Computed values

Crystal, Theory, Remark, Result
a-SiO1.22N0.52/4H-SiC, r2SCAN with hybrid band edges, a learned potential made the glass, valence band offset ΔEv (positive if lower in SiO1.22N0.52) 0.978 eV
"LaRh(010)/KMgF3(100) stack, lattice match 2", r2SCAN+rVV10, this method failed a lab check: work of separation, work of interfacial separation 0.563 J m-2